DFT results

PET-OMat-S+D3(BJ) (machine-learned potential) run on YClI2 (C2/m) finished: VRH shear modulus G = 4.93 GPa, modulus of elasticity (Hill average) = 12.76 GPa, largest normal-mode wavenumber at the simulation cell's Brillouin-zone center = 251.4 cm-1, VRH Poisson's ratio = 0.295
HSE06 run on MoZn2Al (P4/mmm) finished: elastic stiffness constant C13 = 112.6 GPa, elastic stiffness constant C33 = 205.9 GPa, elastic stiffness constant C44 = 107.0 GPa, VRH Poisson's ratio = 0.270, isotropic aggregate VP = 5.845 km/s, vt (polycrystal) = 3.282 km/s
PET-OMat-S (machine-learned potential) run on InAl2SbAs2 (Cm) finished: wavenumber of the lowest-lying optical phonon at the Brillouin zone centre (negative if imaginary) = 59.47 cm-1, mean κ_lat (T = 300 K) = 16.31 W/m-K, average κL at 300 K (isotopically pure) = 16.40 W/m-K
optB86b-vdW run on WTiSiGe3 (Amm2) finished: enthalpy of formation = -0.20 eV atom⁻¹